r2SCAN molecular dynamics gives the recoil ejection of Cl from the surface of reconstructed clean monoclinic HfO2(001) in which each replaced O then gave way to 2 Cl, at 0.9 per nm² (primary knock-on atom Cl in the topmost position, 1 Cl–Hf bond to the slab, directed along the normal toward vacuum, 1.06 nm² cell, 0 K) (remark: not checked against measurements; the fragment may still share charge with the slab where its flight was stopped; from the kinematics of one elastic head-on hit from behind, so not a sputtering threshold) a binary-collision lower limit on the He ion energy needed for the threshold recoil of 17.9 eV, a binary-collision lower limit on the Ne ion energy needed for the threshold recoil of 7.05 eV, a binary-collision lower limit on the Ar ion energy needed for the threshold recoil of 6.54 eV, a binary-collision lower limit on the Kr ion energy needed for the threshold recoil of 7.80 eV, a binary-collision lower limit on the Xe ion energy needed for the threshold recoil of 9.74 eV and a minimum incident electron energy to transfer the threshold recoil energy of 96.3 keV.